Al8LaSc3 (P3m1), neutral La on the Sc site (La_{Sc}) (next to 12 Al, 3 La and 1 Sc), 36-atom cell / r2SCAN / mean outward shift of the defect site's first shell of neighbours: 0.040 Å / largest shift of a host atom: 0.086 Å
In2S3Sb2Te3 (Pm), 2D form, 2 layers / HSE06+D3(BJ) (remark: doubtful) / work function: 5.26 eV
As2GaIn5N4 (P1), Ge at the As position (Ge_{As}) (next to 1 Ga and 3 In), 1 in 4 / SG4 / density of states within about 0.4 eV of the Fermi level: 0.090 states/eV per atom
CrAs2 (chromium diarsenide) (Pnn2), neutral interstitial H (H_{i}), 36-atom cell / PBEsol / largest shift of a host atom: 0.105 Å